K₂HfTeO₆ (space group No. 225), neutral Hf-site vacancy (V_Hf), 40 atoms per supercell by MN15-L -> net spin moment of the cell 4 μB, largest spin moment on one atom 0.379 μB
TiGeN2O (space group Cc), Ga substituting for Ge, 1 in 6 by optPBE-vdW (remark: doubtful: the moment doesn't fit the electron count, so bands are partly filled on this k-mesh) -> net spin moment of the cell 0.830 μB, largest spin moment on one atom 0.130 μB
Mg₃Hg₂ZnTe₆ (space group No. 156), As-on-Te substitution (As_Te) (next to 4 Hg), 1 in every 18 substituted by PBE0 (remark: doubtful: a missing or small moment may come from starting with too little spin, or none) -> net spin moment of the cell 0.000 μB, largest spin moment on one atom 0.000 μB
IrCo₆Pt (space group No. 187), neutral Co-site vacancy (V_Co) (site 1 of 2), 24 atoms per supercell by HSE (remark: doubtful: the cells may be in different spin or electronic states, so their differences needn't come from the stated change) -> net spin moment of the cell 38.7 μB
In₆ReO₁₂ (space group No. 148), neutral H interstitial (Hᵢ), 38 atoms per supercell by r²SCAN -> net spin moment of the cell 3 μB
Sr2In4O7N (space group Pma2), middle pair by vdW-DF-C09 -> net spin moment of the cell 2 μB, largest spin moment on one atom 0.675 μB
GaS (space group No. 166), Ni-on-Ga substitution (Ni_Ga), 1 in every 14 substituted by r²SCAN -> net spin moment of the cell 1 μB, largest spin moment on one atom 0.811 μB
Sn₅S₈Se₂ (space group No. 164), Cl-on-S substitution (Cl_S) (site 3 of 4), 1 in every 24 substituted by r2SCAN+rVV10 (remark: doubtful) -> net spin moment of the cell 0.261 μB, largest spin moment on one atom 0.024 μB